DFT results

compound  system  method  remark  result
near-interface Si dangling bond with three O neighbours in SiO2/Si(001) (model 2)  2.6 Å into the amorphous SiO2 from interface 1, total charge 0, reaction: Si• + H2 → Si-H + H  DFT-HSE06  one path at one site in one model; this method missed its lab check  energy of the transition state relative to the neutral dangling bond alone and H2 in the gas 0.72 eV; reaction energy from separated reactants to separated products 0.28 eV
an N dangling bond (backed by three Ga) near the interface of Si3N4 on the polar faces of GaN  0.8 Å into the GaN from interface 2, the N face, (000-1), of GaN against Si3N4, total charge 0, reaction: N• + H2 → N-H + H  DFT-HSE06  one path at one site in one model; the released atom ends up bonded, not free; not checked against measurements  energy of the transition state relative to the neutral dangling bond alone and H2 in the gas 0.64 eV; reaction energy from separated reactants to separated products -0.36 eV
an N dangling bond (backed by two Ga and one Al) near the interface of Si3N4 on the polar faces of Al0.25Ga0.75N  1.0 Å into the Al0.25Ga0.75N from interface 2, the N face, (000-1), of Al0.25Ga0.75N against Si3N4, total charge 0, reaction: N• + H2 → N-H + H  DFT-HSE06  one path at one site in one model; the dangling bond's spin starts on another atom; the bonds that change differ from those named; the released atom ends up bonded, not free; an end point may not be fully relaxed; more than one step, with one saddle converged; not checked against measurements  energy of the transition state relative to the neutral dangling bond alone and H2 in the gas 0.76 eV
threefold-coordinated Ga atom with one dangling bond and three N neighbours, near the interface between SiO2 and GaN(1-100)  0.7 Å into the GaN from interface 1, total charge 0, reaction: Ga• + H2 → Ga-H + H  HISS  one path at one site in one model; a doubtful saddle; no saddle lies above both ends; not checked against measurements  energy of the transition state relative to the neutral dangling bond alone and H2 in the gas 1.32 eV
unsaturated bond on a C atom bonded to three Si atoms, close to the interface of SiO2 on the polar faces of 4H-SiC, model 4  0.8 Å into the 4H-SiC from interface 2, the C face, (000-1), of 4H-SiC against SiO2, total charge 0, reaction: C• + H2 → C-H + H  DFT-HSE06  one path at one site in one model; this method missed its lab check  energy of the transition state relative to the neutral dangling bond alone and H2 in the gas 1.03 eV; reaction energy from separated reactants to separated products 0.14 eV
a Ge dangling bond (backed by two Si and one Ge) near the interface of SiO2 on relaxed Si0.75Ge0.25(001)  1.4 Å into the Si0.75Ge0.25 from interface 1, total charge 0, reaction: Ge• + H2 → Ge-H + H  LC-ωPBE  one path at one site in one model; the released atom ends up bonded, not free; an end point may not be fully relaxed; the same calculation in HSE06 missed its lab check  energy of the transition state relative to the neutral dangling bond alone and H2 in the gas 1.55 eV; energy of the final state relative to the neutral dangling bond alone and H2 in the gas 0.65 eV; reaction energy from separated reactants to separated products 1.31 eV
near-interface trivalent germanium (two Ge back bonds, one O back bond), Al2O3 on Ge(001)  0.3 Å into the Ge from interface 2, the lower (001) face of Ge against Al2O3, total charge 0, reaction: Ge• + H2 → Ge-H + H  RPBE  one path at one site in one model; the released atom ends up bonded, not free; an end point may not be fully relaxed; more than one step, with one saddle converged; not checked against measurements  energy of the transition state relative to the neutral dangling bond alone and H2 in the gas 1.71 eV
Ge dangling bond back-bonded to three Ge atoms near the GeO2/Ge(001) interface  1.5 Å into the Ge from interface 2, total charge 0, reaction: Ge• + H2 → Ge-H + H  DFT-HSE06  one path at one site in one model; the released atom ends up bonded, not free; more than one step, with one saddle converged; not checked against measurements  energy of the transition state relative to the neutral dangling bond alone and H2 in the gas 1.72 eV
dangling bond on an N atom bonded to three Ga, near the Al2O3–GaN(0001) interface  1.0 Å into the GaN from interface 2, the N face, (000-1), of GaN against Al2O3, total charge 0, reaction: N• + H2 → N-H + H  DFT-r2SCAN  one path at one site in one model; not checked against measurements  energy of the transition state relative to the neutral dangling bond alone and H2 in the gas 0.48 eV; energy of the final state relative to the neutral dangling bond alone and H2 in the gas -0.01 eV; reaction energy from separated reactants to separated products -0.08 eV
Ge dangling bond back-bonded to three Ge atoms near the HfO2/Ge(001) interface  0.7 Å into the Ge from interface 2, the lower (001) face of Ge against HfO2, total charge 0, reaction: Ge• + H2 → Ge-H + H  DFT-HSE06  one path at one site in one model; the released atom ends up bonded, not free; an end point may not be fully relaxed; may include a change elsewhere in the stack; more than one step, with one saddle converged; not checked against measurements  energy of the transition state relative to the neutral dangling bond alone and H2 in the gas 1.27 eV
SiO2/Si0.5Ge0.5(001) interface with the Si0.5Ge0.5 strained to Si  Si dangling bond (backed by two Si and one Ge, a centre of the Pb family) near the interface, 0.9 Å into the Si0.5Ge0.5 from interface 1, total charge 0, reaction: Si• + H2 → Si-H + H  LC-ωPBE  one path at one site in one model; the released atom ends up bonded, not free; the same calculation in HSE06 missed its lab check  energy of the transition state relative to the neutral dangling bond alone and H2 in the gas 1.11 eV; reaction energy from separated reactants to separated products 0.95 eV
In dangling bond with two As and one O back bonds near the interface between Al2O3 and In-terminated InAs(001)  0.7 Å into the InAs from interface 2, the lower cation-terminated (001) face of InAs against Al2O3, total charge 0, reaction: In• + H2 → In-H + H  DFT-HSE06  one path at one site in one model; the released atom ends up bonded, not free; not checked against measurements  energy of the transition state relative to the neutral dangling bond alone and H2 in the gas 2.19 eV; energy of the final state relative to the neutral dangling bond alone and H2 in the gas 2.10 eV; reaction energy from separated reactants to separated products 2.15 eV
an N dangling bond (backed by three Ga) near the interface of HfO2 on GaN(0001)  1.1 Å into the GaN from interface 2, the N face, (000-1), of GaN against HfO2, total charge 0, reaction: N• + H2 → N-H + H  DFT-r2SCAN  one path at one site in one model; the released atom ends up bonded, not free; not checked against measurements  energy of the transition state relative to the neutral dangling bond alone and H2 in the gas 0.71 eV; energy of the final state relative to the neutral dangling bond alone and H2 in the gas -0.25 eV; reaction energy from separated reactants to separated products 0.13 eV
Si4O5N2/Si(001) interface  Si dangling bond (backed by three Si, a centre of the Pb family) near the interface, 0.9 Å into the Si from interface 1, total charge 0, reaction: Si• + H2 → Si-H + H  DFT-r2SCAN  one path at one site in one model; the released atom ends up bonded, not free; the same calculation in HSE06 missed its lab check  energy of the transition state relative to the neutral dangling bond alone and H2 in the gas 0.86 eV; energy of the final state relative to the neutral dangling bond alone and H2 in the gas 0.55 eV; reaction energy from separated reactants to separated products 1.47 eV
•N=Si2 center near the interface of Si3N4 on Si(001)  3.1 Å into the amorphous Si3N4 from interface 1, total charge 0, reaction: N• + H2 → N-H + H  LC-ωPBE  one path at one site in one model; not checked against measurements  energy of the transition state relative to the neutral dangling bond alone and H2 in the gas 0.62 eV; reaction energy from separated reactants to separated products -0.39 eV
an N dangling bond (backed by three Ga) near the interface of Al2O3 on Al0.25Ga0.75N(0001)  1.0 Å into the Al0.25Ga0.75N from interface 2, the N face, (000-1), of Al0.25Ga0.75N against Al2O3, total charge 0, reaction: N• + H2 → N-H + H  DFT-HSE06  one path at one site in one model; a doubtful saddle; no saddle lies above both ends; not checked against measurements  energy of the transition state relative to the neutral dangling bond alone and H2 in the gas 0.58 eV
Si dangling bond back-bonded to three Si atoms near the HfSiO4/Si(001) interface  0.5 Å into the Si from interface 2, the lower (001) face of Si against HfSiO4, total charge 0, reaction: Si• + H2 → Si-H + H  DFT-HSE06  one path at one site in one model; the released atom ends up bonded, not free; an end point may not be fully relaxed; more than one step, with one saddle converged; this method missed its lab check  energy of the transition state relative to the neutral dangling bond alone and H2 in the gas 1.17 eV
dangling bond on an N atom bonded to three Ga, near SiO2/polar-Al0.25Ga0.75N interfaces  0.9 Å into the Al0.25Ga0.75N from interface 2, the N face, (000-1), of Al0.25Ga0.75N against SiO2, total charge 0, reaction: N• + H2 → N-H + H  DFT-HSE06  one path at one site in one model; a route with other bond changes is lower; a higher saddle may be missing; not checked against measurements  energy of the transition state relative to the neutral dangling bond alone and H2 in the gas 1.11 eV
a Si dangling bond (backed by two Si and one Ge) near the interface of HfO2/SiO2 on Si0.75Ge0.25(001) strained to Si  0.4 Å into the Si0.75Ge0.25 from interface 1, the upper (001) face of Si0.75Ge0.25 against SiO2, total charge 0, reaction: Si• + H2 → Si-H + H  r²SCAN+rVV10  one path at one site in one model; the released atom ends up bonded, not free; a higher saddle may be missing; the same calculation in HSE06 missed its lab check  energy of the transition state relative to the neutral dangling bond alone and H2 in the gas 1.04 eV
dangling orbital on arsenic back-bonded to two Ga atoms close to where Al2O3 meets the As-terminated (001) face of GaAs  0.7 Å into the GaAs from interface 1, the upper As-terminated (001) face of GaAs against Al2O3, total charge 0, reaction: As• + H2 → As-H + H  RPBE  one path at one site in one model; a route with other bond changes is lower; the released atom ends up bonded, not free; not checked against measurements  energy of the transition state relative to the neutral dangling bond alone and H2 in the gas 1.04 eV